First-principles data

amorphous InGaZnO4 of low density (5.24 g/cm³), Zn atom (bonded to 3 O; to 4 O without the defect; 1.80 Å from the defect) at an O vacancy holding one H (charge -1; as H on metal; the missing O was bonded to 2 In and 2 Zn; nearest metals In at 1.7 Å, Zn at 1.8 Å, In at 2.1 Å, Zn at 2.3 Å and Ga at 3.4 Å) | r2SCAN meta-GGA (remark: not checked against measurements; a learned potential made the glass; it may ionize in a larger cell; metals trap two of the electrons, and in HSE06 such forms are almost never as stable as charge +1; without the cell's charged background, about 0.2 eV higher per unit of positive charge; with the core hole its sign may differ) | initial-state Zn 1s binding-energy shift (relative to its element's mean in the defect-free film): 0.68 eV | initial-state Zn 1s binding-energy shift (relative to the same atom without the defect): 0.54 eV